DFT results

Crystal & Symmetry & System & Functional & Lattice thermal conductivity in its best direction at 300 K by the Boltzmann equation in HSE06 [W/(m K)] & Mean lattice thermal conductivity with one isotope of each element at 300 K by the Boltzmann equation in HSE06 [W/(m K)] & Share of the heat-carrying phonons' scattering that is by four-phonon collisions at 300 K by the Boltzmann equation in HSE06 [%] & Free path beyond which half of the heat is carried at 300 K by the Boltzmann equation in HSE06 [nm] & Lattice thermal conductivity along a at 300 K by the Boltzmann equation in HSE06 [W/(m K)] & Lattice thermal conductivity along b at 300 K by the Boltzmann equation in HSE06 [W/(m K)] \\
\hline
erbium silver telluride (ErAgTe$_{2}$) & P3m1, no. 156 & temperature: 300 & hybrid DFT (HSE06) & 1.10 & 0.98 & 25.0 & 39.6 & 1.10 & 1.10 \\
Mg2GaAsN4 & Pmn21 & temperature: 300 & hybrid DFT (HSE06) & 68.60 & 63.12 & 2.1 & 296.0 & 68.60 & 46.87 \\